First-principles data

Q: What does LDA give for monoclinic CsBiN (space group C2/m)?
A: The density of states within about 0.4 eV of the Fermi level is 0.644 states/eV per atom.

Task: estimate the vdW-DF2 result for tetragonal NpCuPO (space group P4/nmm).
Answer: density of states within about 0.4 eV of the Fermi level 1.012 states/eV per atom, spin polarisation near the Fermi level 92.19 % and largest spin moment on one atom 3.213 μB

Q: What does HSE06 give for the (010) facet of monoclinic La2YIn3Te6 (space group C2/m) (t_film = 20.0 Å)?
A: The calculated smallest direct gap is 1.044 eV.

Q: What does PET-MAD-S 1.6 (machine-learned potential) give for orthorhombic Y2PdAuAl4 (space group Amm2)?
A: The lowest optical phonon at the zone centre (negative if imaginary) is 91.09 cm⁻¹.